Simulation summary

Q: What does r²SCAN+D3(BJ) give for Cu2V2Se3S3 (space group Pm) (-0.75% uniaxial strain along [001])?
A: The longest distance from S to its first shell of neighbours is 2.389 Å and the mean transverse strain is 0.243 %.

Task: estimate the LDA result for ordered Hf1.5Ti0.5CS (space group #164) (remark: doubtful: it includes the strain energy of another functional's geometry).
Answer: formation energy -1.6 eV/atom